At the GGA-PBEsol level, the band of the twist of CH2 bonded to two C (the higher in wavenumber of 2 such; one mode per cell) at the reacting site after the step Ru(chd)(CO)3 → Ru(chd)(CO)2* + CO (chd = 1,3-cyclohexadiene) on β-Si$_3$N$_4$(0001) with surface densities of 6.0 nm⁻² for NH$_2$ and 6.0 nm⁻² for NH (simulation cell of 1.5 nm²) (remark: not checked against measurements; the product may have lower forms) shows an I$_{IR}$ per cell (E ⊥ surface) of 0.0 km/mol.

At the r2SCAN+rVV10 level, a C atom (in C9H21O3Ti; bonded to 3 H and C; one of 6 alike) of the adsorbed product of the step O-SiMe3* + Ti(OiPr)4 → O-Ti(OiPr)3* + SiMe3(OiPr) (earlier: SiMe3(NMe2) binds at O-H and loses NMe2 as HNMe2) on low-cristobalite SiO$_2$ (101) facet terminated by single silanols at 4.9/nm² (coverage 0.61 × 10¹⁴ cm⁻²) (remark: the product may have lower forms) shows a bonded C–H distance of 1.09 Å, an internuclear distance of the carbon-carbon bond of 1.52 Å and a perpendicular height above the outermost heavy atom of the adsorbate-free substrate of 1.7 Å.

According to HSE, Be$_{\mathrm{B}}$–C$_{\mathrm{N}}$ in h-BN [P6$_3$/mmc] (at the measured lattice, charge 0, spin 1, about C2v symmetry, nucleus: N with 3 B at 1.44 to 1.46 Å, 2.4 Å from the atom with the most spin, mean of 2 alike) (remark: the ground state is unsure) has an isotropic part of the nitrogen-14 hyperfine tensor of 7.03 MHz, an axial part b of the ¹⁴N hyperfine interaction (A∥ = a$_{iso}$ + 2b) of -1.19 MHz, a ¹⁴N quadrupole coupling constant e²qQ/h of 0.21 MHz, a η of 0.55, a spin density integrated over the atom's Voronoi cell of 0.074 electrons and a s contribution to the site's PAW-sphere spin magnetisation of 0.006 electrons.

At the r2SCAN on r2SCAN+rVV10 geometries level, a Hf atom (bonded to 10 C and 2 Cl) of intact adsorbed HfCp2Cl2 on bare, unpassivated (100) TiN (coverage 0.86 × 10¹⁴ cm⁻²) shows a ground-state Bader charge of Hf of 2.07 e.

According to ωB97X-D3(BJ), the reaction SnCl$_2$(g) + SiH$_2$Cl$_2$(g) → Sn(SiHCl$_2$)Cl(g) + HCl(g) has an entropy change of the reaction at 298 K and 1 bar of -8.0 J/(mol K) and a reaction zero-point energy change ΔE$_{ZPE}$ of -6.0 kJ/mol.

At the r²SCAN level, V$_{\mathrm{Ga}}$–H$_{\mathrm{i}}$ in GaSb (most favourable atomic arrangement for each defect charge) (remark: not checked against measurements) shows a lowest of the three principal elastic dipole components, charge -2, Fermi level pinned to the VBM (positive = lattice dilation) of -5.0 eV, an intermediate principal value of the elastic dipole tensor (positive = expansive) for charge state -2, Fermi level at the VBM of -3.5 eV and a largest principal value of the elastic dipole tensor in charge state -2 with the Fermi level at the VBM (positive for lattice expansion) of -3.5 eV.

According to HSE06-D3(BJ)//r2SCAN+rVV10, the reaction Br* + H* → HBr(g) (recombinative desorption) at two neighbouring top atoms (Si-Br and Si-H) on otherwise H-covered Si(111) (1.15 nm² cell) (remark: r2SCAN+rVV10 missed its lab check on barriers; its electronic state is in doubt; the products lie above the transition state; the saddle covers only part of the step) has an activation energy of 3.09 eV.

According to HSE, Cl$_{\mathrm{i}}$ diffusion in GaP (path: the lowest for long-range travel, charge -1) (remark: a rival form or path lies close; not checked against measurements) has a minimum eigenvalue of ΔP$_{ij}$ = P$_{ij}$(saddle) − ⟨P$_{ij}$(ground state)⟩, averaged over orientations, P being the elastic dipole tensor (positive for expansion) of -5.7 eV, an intermediate principal value of the saddle-point elastic dipole tensor relative to the orientation-averaged ground state (positive = expansive) of -2.8 eV and a max. principal value of the migration dipole tensor, transition state minus orientational average of the ground state (> 0 for expansion) of 11.0 eV.

At the r²SCAN level, an O atom (bonded to 1 In, 1 Ga and 2 Zn; 3.71 Å from the defect) at interstitial H (charge -1; as a hydroxyl; nearest metals Ga at 2.4 Å, Ga at 2.5 Å, In at 2.6 Å, In at 2.7 Å and Zn at 3.2 Å) in amorphous mixed oxide of indium, gallium and zinc in the atomic proportions 3:1:2 (remark: such values missed their lab check; a learned potential made the glass; it may ionize in a larger cell; metals trap two of the electrons, and in HSE06 such forms are almost never as stable as charge +1) shows a ¹⁷O quadrupolar coupling constant C_Q of -2.10 MHz and a quadrupole asymmetry parameter η of 0.22.

According to DD-r2SCAN, Al$_{\mathrm{Mg}}$–N$_{\mathrm{O}}$ in MgO (most favourable atomic arrangement for each defect charge) (remark: the pair may not be bound; the supercell may bias an open shell's anisotropy; not checked against measurements) has a min. slope of formation energy vs. (001) biaxial tensile strain across orientational variants of the defect, q = +2, E$_F$ = VBM of -65 meV/%, a (dE_f/dε_∥)_max over orientations, (001) biaxial strain, tension positive, q = +2, E$_F$ = E$_{VBM}$ of -36 meV/%, a dE_f/dε for uniaxial stress ∥ [110] (ε > 0 in tension, q = +2, E$_F$ = E$_{VBM}$, min. over orientations) of -30 meV/% and a maximum strain derivative of the defect formation energy over orientations, uniaxial tension along [110], charge state +2, Fermi level at the VBM of -17 meV/%.

At the r²SCAN level, a F$_{\mathrm{i}}$ center in hexagonal VSi$_2$ [P6$_2$22] (in equilibrium with F$_2$ at 1 bar, compound phases excluded) (remark: not checked against measurements) shows a log10 of the fluorine solubility (atoms per host atom) at 100 °C of -23.7, a log10 of the fluorine solubility (atoms per host atom) at 400 °C of -15.1 and a log10 of the fluorine solubility (atoms per host atom) at 800 °C of -11.1.

According to r²SCAN, N_O in amorphous Ga-Zn oxide (Ga:Zn = 1:2) (remark: a learned potential made the glass; not checked against measurements, and a related check on crystals missed; a single hole may be bound too weakly) has a configurational standard deviation over sites of the effective U of 0.47 eV.

At the PBEsol on HSE06 geometries level, interstitial O (charge 0; 2.3 Å into the amorphous Al2O3 from the interface; nearest its centre are O at 0.0 Å, O at 1.5 Å and Al at 1.9 Å) in a stack of bilayer of a-Al$_2$O$_3$ on top of a-InGaZnO$_4$ (remark: atoms' shifts narrowly missed their lab check; one small model of the interface; includes a wider rearrangement of the stack; atoms move off their sites) shows an initial-state O 1s XPS shift produced by the defect at a single atomic site 3.3 Å from its center of 0.25 eV, a defect-induced O 1s BE shift without final-state effects (mean of 2 atoms 3.4 Å from the defect center) of 0.17 eV and an initial-state Al 2p XPS shift produced by the defect at a single atomic site 3.4 Å from its center of 0.46 eV.

At the HSE level, a Pb$_{\mathrm{Al}}$ center in monoclinic YAl$_3$N$_4$ [Cm] (ordered alloy, Wyckoff position 2a, coordinated by 4 N at an average distance of 1.96 Å) (remark: a further charge may be stable; this method missed its lab check) shows a highest thermodynamically stable charge state of 1 e.

At the rev-vdW-DF2 level, C$_2$H$_5$* → C$_2$H$_4$* + H* on Al/Ru-terminated RuAl(110) (remark: not checked against measurements) shows an energy change of the surface reaction, each species adsorbed on its own of -0.46 eV.

According to HSE06 on r2SCAN+rVV10 geometries, ZrO$_2$ in the tetragonal P42/nmc phase (ε$_{xx}$ = ε$_{yy}$ = +3% referred to the polar phase's (011) plane, this phase's own lowest-energy orientation) (remark: not checked against measurements; the tetragonal cell is distorted, and is tetragonal only on average) has an E$_{HOMO}$ − E$_{HOMO}$(polar Pca2_1 film), anion-aligned of -0.01 eV and an anion-aligned conduction band edge, with the polar Pca21 film's conduction band edge as zero of -0.05 eV.